[LAK] trigonal ordered Ga2.5Al0.5N2As (space group P3m1), O-for-N substitution (site 2 of 4), site fraction 1/12 (remark: doubtful: it includes the strain energy of another functional's geometry): energy of substitution = -1.29 eV
[PBEsol] InN, (110) film, about 11 Å thick: electron affinity χ = 4.86 eV
[GFN1-xTB (tight binding)] SnGe7Si2 (space group Cm): DOS within ~0.4 eV of E_F = 0.077 states/eV per atom
[PBEsol] tetragonal Fe-Co-Pt-Ni compound FeCo3PtNi3 (space group P-4m2): DOS within ~0.4 eV of E_F = 1.105 states/eV per atom, degree of spin polarisation around E_F = -54.16 %, largest atomic spin magnetic moment = 2.677 μ_B
[PBE] rhombohedral O1 S1 Sr2(11-20) (space group R-3m), 7.9 Å slab: electron affinity χ = 1.97 eV
[r2SCAN+rVV10] Sr2MgB2O6 (space group C2/m), (100) surface, 8.0 Å film: electron affinity χ = 0.81 eV
[PBEsol] NaLiZrMoO6 (space group R3): m_e* = 1.49 m_e
[PET-OMAD-S+D3(BJ) (machine-learned potential)] kochkarite (PbBi4Te7), neutral Te-site vacancy (site 3 of 4), 36-atom cell, chemical potentials of the pure elements: formation energy E_f = 1.61 eV
[optB88-vdW] hexagonal ordered Si0.5Ge0.5 (space group P-6m2), B-for-Si substitution (next to 4 Si), site fraction 1/16: computed E_gap (HOMO-LUMO) = 0.000 eV
[PBE+D3(BJ)] rhombohedral niobium bromide (Nb3Br8) (space group R-3m), two-dimensional structure, 3-layer: cleavage energy E_cl = 0.37 J/m²
[PBE] trigonal C1 Hf3 N2 (space group P-3m1), neutral Hf-site vacancy (next to 6 N), 24-atom cell, chemical potentials of the pure elements: formation energy E_f = 2.61 eV
[MACE-MPA-0 (machine-learned potential)] ZnSnTe3 (space group R3m): ΔE_f = -0.18 eV atom⁻¹
[HSE03] rhombohedral As1 F1 Mo1 (space group R3m), two-dimensional structure, 3-layer: computed bandgap = 0.82 eV
[r²SCAN] monoclinic ordered Mg0.6Hg0.4S0.4Te0.6 (space group Cm): m_e* = 0.18 m_e
[PBEsol] trigonal Cd3 Mg2 S4 Se2 Zn1 (space group P3m1): ΔE_mix vs. P3m1 Cd3Zn3S4Se2 and P3m1 Cd3Mg3S4Se2 = -2.289 meV atom⁻¹
[PET-OMAD-S+D3(BJ) (machine-learned potential)] trigonal indium gallium aluminum phosphide (InGaAlP3) (space group P3m1): bulk elastic modulus = 79 GPa